1. CuKP3O9 (space group P1): DFT (r2SCAN) formation energy -2.15 eV/atom